Simulation summary

We ran rev-vdW-DF2 on SiIOCH3* scission to SiOCH3* + I* on Si-terminated ZrSi2 (021) (axis convention c < a < b) and found that its Si-I distance in the transition state (breaking bond) is 3.04 Å, its magnitude of the transition state's imaginary frequency (rigid slab) is 46 cm-1, its net Bader charge on the adsorbate in the transition state is -0.46 e and its zero-point correction to the forward barrier is -0.01 eV.

When bond scission in SiI3* yielding SiI2* + I* on Si-terminated HfSi(210) (axes chosen so that b < c < a) is calculated with rev-vdW-DF2 (remark: further bonds break past the saddle), the Si-I distance in the transition state (breaking bond) is 3.34 Å, the magnitude of the transition state's imaginary frequency (rigid slab) is 2 cm-1, the net Bader charge on the adsorbate in the transition state is -0.88 e and the zero-point correction to the forward barrier is 0.00 eV.